DFT results

- (101)-oriented alpha-cristobalite SiO$_2$ with 4.9 Q3 Si-OH surface sites per nm², band of the Hf-O stretch of OH bonded to Hf (the highest in wavenumber of 3 such; one mode per cell) at the reacting site before the step Hf-O-H* + AlMe3 → Hf-O-AlMe2* + CH4 (earlier: HfCl4 binds at O-H and loses Cl as HCl, then H2O replaces the grafted group's Cl with OH, releasing HCl (three times)), cell area 1.6 nm²: PBEsol (remark: not checked against measurements; less sure, as it couples to atoms that were held) infrared intensity (per cell, field normal to the surface) 88 km/mol
- Si(100)-(2×1)-H phase with all dimers doubly occupied as H–Si–Si–H, band of the bend of CH bonded to two C (mixed with the C-C stretch of CH bonded to two C; the 3rd highest in wavenumber of 7 such; 2 modes per cell) at the reacting site after the step Si-H* + CoCp2 → Si-C5H5* + CoH(C5H5), cell area 1.2 nm²: rev-vdW-DF2 (remark: not checked against measurements; the product may have lower forms) infrared intensity (per cell, field normal to the surface) 2.3 km/mol
- clean Mo(110), band of the antisymmetric deformation of CH3 bonded to three Mo (mixed with the umbrella of CH3 bonded to three Mo; the lower in wavenumber of 2 such; one mode per cell) at the reacting site after the step NMe2* → NMe* + CH3* (earlier: NMe2 is adsorbed alone), cell area 1.1 nm²: PBEsol (remark: not checked against measurements; the product may have lower forms) infrared intensity (per cell, field normal to the surface) 18 km/mol
- hydroxylated m-HfO$_2$($\bar{1}$11) with 2.3 terminal and 2.3 bridging OH groups per nm², band of the scissor of CH2 bonded to C and Ga (2 modes per cell) at the reacting site after the step O-H* + GaEt3 → O-GaEt2* + C2H6, cell area 1.3 nm²: PBEsol (remark: not checked against measurements; the product may have lower forms) infrared intensity (per cell, field normal to the surface) 2.7 km/mol
- hydroxyl-covered (0001) facet of hexagonal-phase La$_2$O$_3$ (10.0 OH/nm²), band of the bend of OH bonded to two La and Mo (the lower in wavenumber of 2 such; one mode per cell) at the reacting site after the step O-H* + MoO2Cl2 → O-MoO2Cl* + HCl, cell area 1.2 nm²: PBEsol (remark: not checked against measurements; one of several forms of this termination; the product may have lower forms) infrared intensity (per cell, field normal to the surface) 1.2 km/mol
- β-Si$_3$N$_4$(0001) functionalized with NH$_2$ at 6.0/nm² and NH at 6.0/nm², band of the Si-N stretch of NH2 bonded to Si (mixed with the motion of the slab's own bonds; rock of NH2 bonded to Si; 7 modes per cell) at the reacting site after the step N-MoF5* + NH3 → N-MoF4(NH2)* + HF (earlier: MoF6 binds at N-H and loses F as HF; one surface proton had also moved), cell area 1.5 nm²: PBEsol (remark: not checked against measurements; the product may have lower forms; rough, from few k-points) infrared intensity (per cell, summed over both in-plane directions) 790 km/mol
- clean W(110), band of the rock of CH3 bonded to N (the highest in wavenumber of 3 such; one mode per cell) at the reacting site after the step SiMe3(NMe2) → SiMe3* + NMe2*, cell area 1.1 nm²: PBEsol (remark: not checked against measurements; the product may have lower forms) infrared intensity (per cell, field normal to the surface) 3.7 km/mol
- unpassivated Ge(100) reconstructed into asymmetric dimers with p(2×2) periodicity, band of the rock of CH3 bonded to N (mixed with the antisymmetric N-C stretch of CH3 bonded to N; the 3rd highest in wavenumber of 3 such; 7 modes per cell) at the reacting site after the step Hf(NMe2)4 → Hf(NMe2)3* + NMe2*, cell area 1.3 nm²: PBEsol (remark: not checked against measurements; another conformer than in r2SCAN+rVV10; the product may have lower forms; rough, from few k-points) infrared intensity (per cell, summed over both in-plane directions) 34 km/mol
- bare bixbyite In2O3(111), band of the antisymmetric In-O stretch of O bonded to Hf and three In (mixed with the In-O stretch of O bonded to Hf and two In; one mode per cell) at the reacting site after the step HfCl4 → HfCl3* + Cl*, 1.8 nm² cell: r2SCAN+rVV10 (remark: not checked against measurements; the product may have lower forms; less sure, as it couples to atoms that were held) infrared intensity (per cell, field normal to the surface) 9.5 km/mol
- Ru(0001), with a quarter layer of O in hcp hollows (2×2), band of the rock of CH3 bonded to Si (mixed with the antisymmetric Si-C stretch of CH3 bonded to Si; the 2nd highest in wavenumber of 3 such; 2 modes per cell) at the reacting site after the step SiMe3(NMe2) → SiMe3* + NMe2*, 1.0 nm² cell: rev-vdW-DF2 (remark: not checked against measurements; the product may have lower forms) infrared intensity (per cell, field normal to the surface) 0.3 km/mol
- amorphous InGaZnO$_4$ with a surface OH density of 6.9 nm⁻², band of the bend of OH bonded to Ga and In (the lower in wavenumber of 2 such; one mode per cell) at the reacting site after the step O-H* + HfCl4 → O-HfCl3* + HCl, cell area 1.2 nm²: r2SCAN+rVV10 (remark: not checked against measurements; one small patch, and a learned potential made the glass; the product may have lower forms) infrared intensity (per cell, field normal to the surface) 18 km/mol
- adsorbate-free α-Al$_2$O$_3$(0001), band of the Al-N stretch of N bonded to Al and two C (mixed with the motion of the slab's own bonds; symmetric N-C stretch of CH3 bonded to N; one mode per cell) at the reacting site after the step SiMe2(NMe2)2 → SiMe2(NMe2)* + NMe2*, cell area 1.4 nm²: PBEsol (remark: not checked against measurements; other bonds also changed, which the equation doesn't show; the product may have lower forms; less sure, as it couples to atoms that were held) infrared intensity (per cell, field normal to the surface) 36 km/mol
- otherwise clean Si0.25Ge0.75(001)-2×1, band of the Si-H stretch of SiH bonded to two Ge and Si (one mode per cell) at the reacting site before the step H* + H* → H2(g) (at neighbouring atoms of two dimers in one row (Si-H and Si-H)), 2.5 nm² cell: rev-vdW-DF2 (remark: not checked against measurements) infrared intensity (per cell, field normal to the surface) 17 km/mol
- clean (001) surface of Si$_{0.5}$Ge$_{0.5}$, 2×1-reconstructed, band of the Si-H stretch of SiH bonded to two Ge and Si (one mode per cell) at the reacting site after the step BH3(g) → BH2* + H* (at the two atoms of one dimer (bare Si and bare Si)), cell area 2.5 nm²: rev-vdW-DF2 (remark: not checked against measurements; the product may have lower forms) infrared intensity (per cell, field normal to the surface) 7.0 km/mol
- hydroxylated bixbyite Y$_2$O$_3$(111) surface with 3.1 bridging OH/nm², band of the bend of OH bonded to three Y (the lower in wavenumber of 2 such; one mode per cell) at the reacting site before the step O-H* + SiMe3(NMe2) → O-SiMe3* + HNMe2, cell area 1.9 nm²: PBEsol (remark: not checked against measurements; rough, from few k-points) infrared intensity (per cell, summed over both in-plane directions) 89 km/mol